Computed values

## reaction RhF5* → RhF4* + F* on Si-terminated MnP-type RhSi(011) (axes b < a < c) precovered with 7.6 F per nm², 1.58 nm² cell
optB88-vdW//rev-vdW-DF2 results
remark: the same calculation in rev-vdW-DF2 missed its lab check on clean surfaces' barriers; the surface itself rearranges; the layer rearranges into a higher form than its reference, and a lower one may exist; the search may have missed a lower arrangement of the layer; the clean surface's value is doubtful
energy of the transition state less that on the clean surface, both relative to the gas: 2.57 eV

## the reaction HCOOH* → COOH* + H* on Mo(110) precovered with 1.7 (CH3)3CN per nm², 1.75 nm² cell
r2SCAN+rVV10//rev-vdW-DF2 results
remark: the same calculation in rev-vdW-DF2 missed its lab check on clean surfaces' barriers; the clean surface's cell may differ in width
energy of the transition state less that on the clean surface, both relative to the gas: -0.11 eV

## the reaction SiH3N(CH3)2* → SiH2N(CH3)2* + H* on Si-terminated TaSi2(10-12) precovered with 17.7 Ta per nm², 1.53 nm² cell
RPBE//rev-vdW-DF2 results
remark: the layer has a lower arrangement that the search missed; the clean surface's value is doubtful
energy of the transition state less that on the clean surface, both relative to the gas: -2.03 eV

## Br loss from MoO2Br2* to give MoO2Br* and Br* on the Si-terminated (112) facet of tetragonal-phase MoSi2 already carrying 8.1 Cl adatoms per nm², 1.24 nm² cell
RPBE//rev-vdW-DF2 results
remark: the layer has a lower arrangement that the search missed; the barrier may be far too high, as the path may not begin at the reactant's lowest pose; the saddle has no imaginary mode on a rigid slab; the surface itself rearranges; the layer rearranges into a higher form than its reference, and a lower one may exist; may include a further rebuilding of the surface; it binds differently on the clean surface
energy of the transition state less that on the clean surface, both relative to the gas: 4.75 eV

## reaction AlH3(N(CH3)3)* → AlH3* + N(CH3)3* on Al-terminated Al3Ta(110) precovered with 7.2 Br per nm², 1.4 nm² cell
optB88-vdW//rev-vdW-DF2 results
remark: the same calculation in rev-vdW-DF2 missed its lab check on clean surfaces' barriers; the layer has a lower arrangement that the search missed; the surface itself rearranges; may include a further rebuilding of the surface; the saddle is mainly another motion than the bond's breaking; it binds differently on the clean surface
energy of the transition state less that on the clean surface, both relative to the gas: 0.58 eV

## decomposition of CH3CH(CH3)OH* into CH3CH(CH2)OH* and H* over Ru(0001) with MeCp preadsorbed at 1.9 × 10¹⁴ cm⁻², 1.59 nm² cell
rev-vdW-DF2 results
remark: this method missed its lab check on clean surfaces' barriers; the clean surface's cell may differ in width
energy of the transition state less that on the clean surface, both relative to the gas: 0.28 eV

## reaction Al(C2H5)3* → Al(C2H5)2* + C2H5* on Al-terminated RuAl(100) precovered with 2.5 acac per nm², 1.61 nm² cell, acac: acetylacetonate
rev-vdW-DF2 results
remark: this method missed its lab check on clean surfaces' barriers; the clean surface's cell may differ in width
energy of the transition state less that on the clean surface, both relative to the gas: 0.89 eV

## reaction NiCp2* → Ni(Cp)* + (Cp)* on Ni/Si-terminated NiSi(111) precovered with 5.2 CH3 per nm², 1.54 nm² cell
r2SCAN+rVV10//rev-vdW-DF2 results
remark: the same calculation in rev-vdW-DF2 missed its lab check on clean surfaces' barriers; a lower path, on which other bonds change too, may exist; DFT didn't follow the whole path; the saddle is mainly another motion than the bond's breaking; the clean surface's value is doubtful
energy of the transition state less that on the clean surface, both relative to the gas: 1.68 eV

## reaction Ni(acac)2* → Ni(acac)* + acac* on Al/Ni-terminated NiAl(110) precovered with 11.0 H per nm², 1.64 nm² cell, acac: acetylacetonate
rev-vdW-DF2 results
remark: this method missed its lab check on clean surfaces' barriers; the saddle has no imaginary mode on a rigid slab; DFT didn't follow the whole path; the saddle is mainly another motion than the bond's breaking; the clean surface's value is doubtful; it binds differently on the clean surface
energy of the transition state less that on the clean surface, both relative to the gas: 0.14 eV

## the reaction Ir(EtCp)(chd)* → Ir(EtCp)* + chd* on Ir(211) precovered with 7.7 NH per nm², 1.82 nm² cell, chd: 1,3-cyclohexadiene
optB88-vdW//rev-vdW-DF2 results
remark: the same calculation in rev-vdW-DF2 missed its lab check on clean surfaces' barriers; the barrier may be too high, as the path starts above the reactants' lowest state; it binds differently on the clean surface; the clean surface's value is doubtful
energy of the transition state less that on the clean surface, both relative to the gas: 3.34 eV

## bond-breaking step SiH3CH3* → CH3* + SiH3* on Co/Si-terminated CoSi(100) with a pre-adsorbed iPr-dad layer of 0.6 nm⁻², 1.56 nm² cell, iPr-dad: 1,4-diisopropyl-1,4-diazabutadiene
r2SCAN+rVV10//rev-vdW-DF2 results
remark: the same calculation in rev-vdW-DF2 missed its lab check on clean surfaces' barriers; the barrier may be too high, as the path starts above the reactants' lowest state; the clean surface was searched harder than the layer; the slab's lower magnetic state isn't used; the clean surface's value is doubtful; the clean surface's cell may differ in width
energy of the transition state less that on the clean surface, both relative to the gas: 0.44 eV

## reaction Rh(C2H4)2(acac)* → Rh(CH3C(O)CHC(CH2)O)(C2H4)2* + H* on Rh(111) precovered with 10.2 Si per nm², 1.57 nm² cell, acac: acetylacetonate
rev-vdW-DF2 results
remark: this method missed its lab check on clean surfaces' barriers; the surface itself rearranges; the clean surface's value is doubtful; it binds differently on the clean surface
energy of the transition state less that on the clean surface, both relative to the gas: -0.56 eV

## the reaction SiHCl3* → SiCl3* + H* on Si-terminated Mo3Si(110) precovered with 16.3 O per nm², 1.35 nm² cell
r2SCAN+rVV10//rev-vdW-DF2 results
remark: the same calculation in rev-vdW-DF2 missed its lab check on clean surfaces' barriers; the surface itself rearranges; counts from the reactant's rearranged layer; the top may be too high, as its layer is in a higher form than the reactant's; the search may have missed a lower arrangement of the layer; may include a further rebuilding of the surface; only an estimate, as no saddle converged; it binds differently on the clean surface; the clean surface's value is doubtful
energy of the transition state less that on the clean surface, both relative to the gas: 1.23 eV

## decomposition of Ni(CH2CHCH2)2* to Ni(CH2CHCH2)(CH2CHCH)* + H* over silicon-terminated NiSi2(111) with preadsorbed nickel (15.6 atoms/nm²), 1.15 nm² cell
r2SCAN+rVV10//rev-vdW-DF2 results
remark: the same calculation in rev-vdW-DF2 missed its lab check on clean surfaces' barriers; the barrier may be too low, as DFT didn't follow the whole path; it binds differently on the clean surface
energy of the transition state less that on the clean surface, both relative to the gas: -0.52 eV

## reaction H2* → 2 H* on Al-terminated γ-TiAl(110) precovered with 11.0 Cl per nm², 1.37 nm² cell
rev-vdW-DF2 results
remark: this method missed its lab check on clean surfaces' barriers; the layer has a lower arrangement that the search missed; the barrier may be too high, as the path starts above the reactants' lowest state; the surface itself rearranges; counts from the reactant's rearranged layer; the top may be too high, as its layer is in a higher form than the reactant's; may include a further rebuilding of the surface; the layer is metastable; the saddle is mainly another motion than the bond's breaking; it binds differently on the clean surface
energy of the transition state less that on the clean surface, both relative to the gas: 0.70 eV

## the reaction AlI3* → AlI2* + I* on Al-terminated Al3Ti(110) precovered with 15.0 F per nm², 1.4 nm² cell
rev-vdW-DF2 results
remark: this method missed its lab check on clean surfaces' barriers; the layer has a lower arrangement that the search missed; the surface itself rearranges; the layer rearranges into a higher form than its reference, and a lower one may exist; may include a further rebuilding of the surface; only an estimate, as no saddle converged; it binds differently on the clean surface
energy of the transition state less that on the clean surface, both relative to the gas: 2.59 eV